{"formula": "Na2Ni3SbO8", "sg": "R-3m", "xc": "DFT (PBEsol)", "net magnetic moment [μB per atom]": 0.21}
{"formula": "MnFeNiO₄", "sg": "#74", "case": "at 7.5 gigapascals", "xc": "r2SCAN meta-GGA", "net magnetic moment [μB per atom]": 0.14}
{"formula": "Ba₄MnFeO₆", "sg": "#9", "xc": "PBE+U", "net magnetic moment [μB per atom]": 0.08}
{"formula": "Ni₃Cu₄", "sg": "#139", "xc": "LDA (VWN)", "net magnetic moment [μB per atom]": 0.10}
{"formula": "Mn₆AgZnN₂", "sg": "#123", "case": "uniaxial [110] strain of +3%", "xc": "WC", "net magnetic moment [μB per atom]": 0.99}
{"formula": "barium iron niobate (Ba₂FeNbO₆)", "sg": "#123", "xc": "AM05", "remark": "not the ground state", "net magnetic moment [μB per atom]": 0.40}
{"formula": "O3-NaVO₂", "xc": "DFT-LDA", "remark": "not the ground state", "net magnetic moment [μB per atom]": 0.49}
{"formula": "BaGdCuSe₃", "sg": "#63", "xc": "PBE+U", "net magnetic moment [μB per atom]": 1.17}